DFT results

crystal  space group  case  method  energy of substitution [eV]
BaCaNi4Ge2  P-6m2  nickel-site manganese (MnNi) (6-fold site), sublattice concentration 1/16  r²SCAN  0.32